First-principles data

Pu₂BiSb [P4/mmm] was studied in DFT (PBEsol), where its average volume per atom equals 30.2 Å³ per atom.
a VPd₂Ag(110) slab [P4/mmm] (5.9 Å film) was studied in MACE-MPA-0 (machine-learned potential), where its surface energy equals 1.46 J/m2.
Within r²SCAN+rVV10, a neutral Ni-on-Pd antisite (site 3 of 3) in Pd3NiSi4 [Pm] (32-atom cell, from the pure elements) (remark: doubtful: it includes the strain energy of another functional's geometry) is found to have a formation energy E_f of 0.21 eV.
A bismuth atom occupying a germanium lattice site (Bi_Ge) in K₃H₂GeNO₃ [P-1] (1 in 4) was studied in r²SCANh, where its theoretical maximum bandgap in the neighbourhood of the Fermi energy equals 1.856 eV, its theoretical electronic gap between occupied and empty levels equals 1.704 eV, its total spin moment ms of the cell equals 1 Bohr magnetons and its largest atomic spin magnetic moment equals 0.255 Bohr magnetons.
Rb₂KAs [P6₃/mmc] was studied in hybrid DFT (HSE06), where its theoretical Eg equals 0.47 eV.
a Heusler ScPd₂Al(110) slab [Fm-3m] (8.9 Å film) was studied in hybrid DFT (HSE06) (remark: doubtful), where its D(E) averaged from about 0.2 eV below to about 0.2 eV above EF equals 0.423 states/eV per atom.
Ir₄Ni₄Pd [I4/mmm] was studied in DFT (PBEsol), where its magnetic moment equals 0.21 μB per atom.
a VMo₄(0001) slab [R-3m] (13.4 Å film) was studied in hybrid DFT (HSE06), where its work function equals 3.88 eV.